GGA-PBEsol run on ordered Ge2.5Si0.5C (No. 156), As_Ge defect (next to 3 Ge and 1 Si), 1 out of 20 (remark: doubtful) finished: substitution energy = 0.36 eV
vdW-DF2 run on BP (No. 156), O_P defect (site 1 of 2), 1 out of 18 (remark: doubtful: it includes the strain energy of another functional's geometry) finished: substitution energy = 0.22 eV
GGA-PBEsol run on MoSi2-type Hf2Cu (I4/mmm), Zr substituting for Hf, 1 in 18 (remark: doubtful: it includes the strain energy of another functional's geometry) finished: substitution energy = 0.03 eV
GGA-PBEsol run on BVS4 (No. 82), Mo_V defect, 1 out of 5 finished: substitution energy = 0.89 eV
PET-MAD-S 1.6 (machine-learned potential) run on CsGaRe2O6 (No. 123), Nb_Re defect, 1 out of 6 finished: substitution energy = -4.07 eV
GGA-PBE run on CaAgCoAs2 (No. 119), Pd_Co defect, 1 out of 6 finished: substitution energy = -1.28 eV
GGA-PBE run on TiAl (P-6m2), Si substituting for Al, 1 in 18 finished: substitution energy = -0.46 eV
r²SCAN+rVV10 run on NbMoS2Se2 (No. 187), Sb_Mo defect, 1 out of 4 (remark: doubtful: the cells may differ in a second way, such as a distortion that only some of them made, so their differences needn't come from the stated change) finished: substitution energy = 4.49 eV
GGA-PBE run on ScGe2SbTe5 (No. 156), Hf_Sc defect, 1 out of 4 (remark: doubtful: it includes the strain energy of another functional's geometry) finished: substitution energy = 1.33 eV
optB88-vdW run on HfZrSeTe3 (No. 156), As_Te defect (site 2 of 6), 1 out of 18 (remark: doubtful: it includes the strain energy of another functional's geometry) finished: substitution energy = 0.73 eV
GGA-PBE run on MgGaAlO4 (No. 74), Zn_Mg defect, 1 out of 4 (remark: doubtful: it includes the strain energy of another functional's geometry) finished: substitution energy = 2.31 eV
r²SCAN run on ZrTiCu2 (Cm), Co substituting for Cu (site 1 of 3), 1 in 12 (remark: doubtful: it includes the strain energy of another functional's geometry) finished: substitution energy = -0.29 eV
GGA-PBE run on NbSi2 (No. 151), substitutional vanadium on the Nb site, 1 out of 9 (remark: doubtful: it includes the strain energy of another functional's geometry) finished: substitution energy = 0.47 eV
GGA-PBE run on RbAu4In2 (No. 140), Cs_Rb defect, 1 out of 4 (remark: doubtful: it includes the strain energy of another functional's geometry) finished: substitution energy = 0.25 eV
PET-MAD-S 1.6 (machine-learned potential) run on TiSn3S4Se4 (Cm), P substituting for S (site 2 of 3), 1 in 8 finished: substitution energy = 2.54 eV
r²SCAN+D3(BJ) run on WMoS3Se (No. 156), Nb_W defect, 1 out of 4 finished: substitution energy = -1.01 eV